Within ωB97X-D3(BJ), the gas-phase ligand exchange Ta(C2H5)(CH3)3Cl + Zn(C2H5)2 → Ta(C2H5)2(CH3)3 + Zn(C2H5)Cl is found to have a reaction entropy at 298 K and 1 bar of -49.7 J/(mol K) and a zero-point contribution to the reaction enthalpy of 6.3 kJ/mol. the protolytic elimination of HCl from MoO2Cl2 + CH3CH2OH to form MoO2(CH3CH2O)Cl in the gas phase was studied in ωB97X-D3(BJ), where its reaction entropy at 298 K and 1 bar equals -16.2 J/(mol K) and its zero-point contribution to the reaction enthalpy equals -10.4 kJ/mol. Within ωB97X-D3(BJ), the gas-phase silylation WBr5 + SiHCl3 → W(SiCl3)Br4 + HBr is found to have a reaction entropy at 298 K and 1 bar of -20.9 J/(mol K) and a zero-point contribution to the reaction enthalpy of -6.8 kJ/mol. Within ωB97X-D3(BJ), the gas-phase ligand exchange Cu(dmap)2 + SiH(CH3)3 → CuH(dmap) + Si(CH3)3(OCH(CH2N(CH3)2)(CH3)) (dmap: 1-dimethylamino-2-propoxide) is found to have a reaction entropy at 298 K and 1 bar of 37.5 J/(mol K) and a zero-point contribution to the reaction enthalpy of -4.1 kJ/mol. Within ωB97X-D3(BJ), the gas-phase abstraction Ti(CH3CH(CH3)O)4 + OH → Ti(CH3CH(CH3)O)3(CH3C(CH3)O) + H2O is found to have a reaction entropy at 298 K and 1 bar of 15.2 J/(mol K) and a zero-point contribution to the reaction enthalpy of -2.8 kJ/mol. Within ωB97X-D3(BJ), the gas-phase ligand exchange Co(acac)2 + AlH(CH3)2 → CoH(acac) + Al(acac)(CH3)2 (acac: acetylacetonate) is found to have a reaction entropy at 298 K and 1 bar of 8.3 J/(mol K) and a zero-point contribution to the reaction enthalpy of 1.7 kJ/mol. the bimolecular gas-phase exchange Ti(CH3)3I + Al(CH3)3 → Ti(CH3)4 + Al(CH3)2I was studied in ωB97X-D3(BJ), where its reaction entropy at 298 K and 1 bar equals 1.8 J/(mol K) and its zero-point contribution to the reaction enthalpy equals -2.5 kJ/mol. the gas-phase oxidative addition RhH(CO)3 + HBr → RhH2Br(CO)3 was studied in ωB97X-D3(BJ), where its reaction entropy at 298 K and 1 bar equals -149.4 J/(mol K) and its zero-point contribution to the reaction enthalpy equals 12.9 kJ/mol. the gas-phase ligand exchange Ir(acac)(CO)2 + AlCl3 → IrCl(CO)2 + Al(acac)Cl2 (acac: acetylacetonate) was studied in ωB97X-D3(BJ), where its reaction entropy at 298 K and 1 bar equals 19.3 J/(mol K). Within ωB97X-D3(BJ), the gas-phase oxidative addition MoI4 + N2H4 → Mo(NH2)2I4 is found to have a reaction entropy at 298 K and 1 bar of -165.8 J/(mol K) and a zero-point contribution to the reaction enthalpy of -0.6 kJ/mol. Within ωB97X-D3(BJ), the gas-phase reaction MoO2Br2 + Si(OCH3)(OSiH3)3 → MoO2(CH3O)Br + SiBr(OSiH3)3 (second reactant: a molecular model of a methoxy group; surface modeled: silica) is found to have a reaction entropy at 298 K and 1 bar of 6.1 J/(mol K). the protolytic elimination of HCl from RhCl2F + HF to form RhClF2 in the gas phase was studied in ωB97X-D3(BJ), where its reaction entropy at 298 K and 1 bar equals -4.6 J/(mol K) and its zero-point contribution to the reaction enthalpy equals -4.2 kJ/mol. Within ωB97X-D3(BJ), the protolytic elimination of CH4 from BH(CH3)2 + H2 to form BH2CH3 in the gas phase is found to have a reaction entropy at 298 K and 1 bar of 14.3 J/(mol K) and a zero-point contribution to the reaction enthalpy of 15.2 kJ/mol. Within ωB97X-D3(BJ), the gas-phase oxidative addition of GeH4 to Pt(CH3)2(CO) to form PtH(GeH3)(CH3)2(CO) (remark: a species has a lower, rearranged form; the bond is only partly broken in the product) is found to have a reaction entropy at 298 K and 1 bar of -141.7 J/(mol K) and a zero-point contribution to the reaction enthalpy of 9.3 kJ/mol. Within ωB97X-D3(BJ), the gas-phase protolysis Pt(MeCp)(CH3)2Cl + HCl → Pt(MeCp)(CH3)Cl2 + CH4 is found to have a reaction entropy at 298 K and 1 bar of -8.9 J/(mol K) and a zero-point contribution to the reaction enthalpy of 6.5 kJ/mol. the bimolecular gas-phase exchange TaH2Cl3 + BH3 → TaH3Cl2 + BH2Cl was studied in ωB97X-D3(BJ), where its reaction entropy at 298 K and 1 bar equals 21.9 J/(mol K) and its zero-point contribution to the reaction enthalpy equals -1.2 kJ/mol. Within ωB97X-D3(BJ), the gas-phase addition W((CH3)3CN)2(N(CH3)2)2 + SiH2Cl2 → W(SiH2ClNC(CH3)3)((CH3)3CN)(N(CH3)2)2Cl is found to have a reaction entropy at 298 K and 1 bar of -222.1 J/(mol K) and a zero-point contribution to the reaction enthalpy of 13.0 kJ/mol. Within ωB97X-D3(BJ), the gas-phase reaction CoCp(CO)2 + SiH(OSiH3)3 → CoH(CO)2 + Si(OSiH3)3(cyclo[CHCHCHCHCH]) (second reactant: a molecular model of a hydride; surface modeled: silica) is found to have a reaction entropy at 298 K and 1 bar of 32.9 J/(mol K) and a zero-point contribution to the reaction enthalpy of -15.4 kJ/mol. the gas-phase reaction Hf(NEt2)(OMe)3 → Hf(OMe)3 + NEt2 was studied in PBE0-D3(BJ) (remark: not checked against measurements), where its reaction entropy at 298 K and 1 bar equals 193 J/(mol K). the gas-phase protolysis WF5I + HI → WF4I2 + HF was studied in ωB97X-D3(BJ), where its reaction entropy at 298 K and 1 bar equals -12.4 J/(mol K) and its zero-point contribution to the reaction enthalpy equals 5.4 kJ/mol. Within ωB97X-D3(BJ), the protolytic elimination of CH4 from Si(CH3)4 + CH3SH to form Si(CH3)3(SCH3) in the gas phase is found to have a reaction entropy at 298 K and 1 bar of -3.6 J/(mol K) and a zero-point contribution to the reaction enthalpy of 3.8 kJ/mol. Within ωB97X-D3(BJ), the gas-phase protonolysis AlH(CH3)2 + CH3CH(CH3)OH → AlH(CH3CH(CH3)O)(CH3) + CH4 is found to have a reaction entropy at 298 K and 1 bar of -41.6 J/(mol K) and a zero-point contribution to the reaction enthalpy of 1.0 kJ/mol. Within ωB97X-D3(BJ), the gas-phase protolysis VCl4 + CH3CH(CH3)OH → V(CH3CH(CH3)O)Cl3 + HCl is found to have a reaction entropy at 298 K and 1 bar of -17.2 J/(mol K) and a zero-point contribution to the reaction enthalpy of -10.7 kJ/mol. the gas-phase ligand exchange MoF5 + TiCl4 → MoClF4 + TiCl3F was studied in ωB97X-D3(BJ), where its reaction entropy at 298 K and 1 bar equals 5.4 J/(mol K) and its zero-point contribution to the reaction enthalpy equals 1.3 kJ/mol.